r2SCAN+rVV10 with HSE06 band edges gives monolayer PtTe2 on VSe2 (remark: this method failed a lab check: a barrier's change between two contacts, against spectra) a Schottky barrier Φn of 0.812 eV and a Schottky barrier Φp of -0.161 eV.
r2SCAN meta-GGA gives LaSi on AlSb(110) an interfacial energy of -0.13 J/m^2.